Computed values

compound; system; theory; remark; ¹⁷O quadrupolar coupling constant C_Q [MHz]; quadrupolar asymmetry parameter ηQ
a-InGaZnO4 (cooling rate 3 K/ps); "O atom (bonded to 2 In and 1 Ga; to 2 In, 1 Ga and 1 Zn without the defect; 2.96 Å from the defect) at interstitial H (charge -1; as H on metal; nearest metals Zn at 1.5 Å, Ga at 2.5 Å, Ga at 2.7 Å, In at 2.9 Å and Ga at 3.0 Å)"; r²SCAN; "such values missed their lab check; a learned potential made the glass; usually not the lowest form at this charge; includes a lasting rearrangement of the glass"; 4.77; 0.56